DFT results

Formula & Space group & System & Theory & Remark & Result & experimental value \\
\hline
AuI & - & two-dimensional (2D) nanosheet & DFT-LDA & doubtful & electron effective mass 1.51 electron masses & - \\
TaO₂Br & P4/mmm & - & PW91 & - & calculated smallest direct gap 2.058 eV & - \\
SrCaSn₂O₆ & P4/mmm & - & SevenNet-0 (machine-learned potential) & - & bulk modulus 143 GPa & - \\
HfGe4SiN8 & R3m & +1.6% biaxial strain in the (10-10) plane, other dimensions held & r²SCAN & - & energy relative to the unstrained cell 8.698 meV/atom; mean in-plane stress, positive in tension 8.698 GPa & - \\
Hg₃STe₂ & P3m1 & +0.75% axial strain in the [0001] direction & GGA-PBEsol & without LO-TO splitting & highest zone-center phonon 231 cm⁻¹ & - \\
MgO & Fm3̄m & +2.4% equibiaxial strain in (001), other strain components zero & GGA-PBEsol & - & static dielectric constant 12.0 & unstrained MgO (Fm-3m): static permittivity = 9.8 (at 10 GHz) \\
NaLiCu2O4 & P-1 & - & GGA-PBE & - & longest distance from Li to its first shell of neighbours 2.413 Å & - \\
ordered W₀.₅Mo₀.₅N & Pmm2 & +4.5% equibiaxial strain in (010), other strain components zero & GGA-PBEsol & - & density of states at the Fermi level 0.620 states/eV per atom; mean Fermi velocity 4.518 10⁵ m/s & - \\